[DFT-PBE] AgInSe2 (space group P4/nmm), (100) surface, 5.9 Å film: N(E) within ~0.2 eV of EF = 0.586 states/eV per atom
[PET-OMAD-S (machine-learned potential)] orthorhombic ordered Zr₀.₅Ti₀.₅Si (space group Pmn2₁), (110)-oriented surface, slab thickness = 9.7 Å: surface energy γ = 2.0 J/m^2
[DFT-PBEsol] rhombohedral ordered In₀.₂Ga₀.₈P₀.₆As₀.₄ (space group R3m), (11-20)-oriented surface, slab thickness = 7.9 Å: surface energy γ = 0.7 J/m^2
[PET-OMAD-S (machine-learned potential)] B27 TiSi, neutral hydrogen interstitial (Hᵢ), Si-rich limit, 32-atom supercell: formation energy E_f = 0.0 eV